Computed values

According to MACE-MPA-0+D3(BJ) (machine-learned potential), a (010) slab of Ti<sub>2</sub>N<sub>2</sub>O (No. 36) (6.0 Å film) has a surface energy of 1.50 J m⁻².